DFT (PBEsol) predicts that Sc4SnC2Se [P-6m2] (remark: without LO-TO splitting) has a highest phonon wavenumber at q = 0 (without LO–TO splitting) of 559 cm-1.
r2SCAN meta-GGA predicts that Ag1 As2 Ba2 Cu1 [No. 187] (remark: without LO-TO splitting) has a highest phonon wavenumber at q = 0 (without LO–TO splitting) of 184 cm-1.
HSE06 hybrid DFT predicts that YCo4Ga [F-43m] (-1% uniaxial strain along [001]) (remark: without LO-TO splitting) has a highest phonon wavenumber at q = 0 (without LO–TO splitting) of 307 cm-1.
DFT (PBEsol) predicts that La1 O2 Sc1 Te1 [No. 107] (remark: without LO-TO splitting) has a highest phonon wavenumber at q = 0 (without LO–TO splitting) of 473 cm-1.
PET-OMAD-S (machine-learned potential) predicts that Au1 Rh1 Se2 [No. 166] (remark: without LO-TO splitting) has a highest phonon wavenumber at q = 0 (without LO–TO splitting) of 284 cm-1.
DFT (PBEsol) gives monoclinic dicopper tin trisulfide (-0.5% axial strain in the [001] direction) (remark: without LO-TO splitting) a highest phonon wavenumber at q = 0 (without LO–TO splitting) of 347 cm-1.
SevenNet-l3i5 (machine-learned potential) predicts that TiTaCu [P4/nmm] (at 3 GPa) (remark: without LO-TO splitting) has a highest phonon wavenumber at q = 0 (without LO–TO splitting) of 255 cm-1.
PET-OMAD-S (machine-learned potential) predicts that Al5 Rh1 Zr1 [No. 123] (remark: without LO-TO splitting) has a highest phonon wavenumber at q = 0 (without LO–TO splitting) of 351 cm-1.
MACE-MPA-0 (machine-learned potential) gives SbAlPAs [Cc] (on the lattice of TlAlPAs) (remark: without LO-TO splitting) a highest phonon wavenumber at q = 0 (without LO–TO splitting) of 420 cm-1.
DFT (PBEsol) predicts that ScZn2GaAl [Imm2] (on the lattice of LaZn2GaAl) (remark: without LO-TO splitting) has a highest phonon wavenumber at q = 0 (without LO–TO splitting) of 251 cm-1.
HSE06 hybrid DFT predicts that F6 Na3 Zn1 [No. 146] (remark: without LO-TO splitting) has a highest phonon wavenumber at q = 0 (without LO–TO splitting) of 431 cm-1.
r2SCAN meta-GGA gives In1 Pd2 Ti1 [No. 225] (remark: without LO-TO splitting) a highest phonon wavenumber at q = 0 (without LO–TO splitting) of 186 cm-1.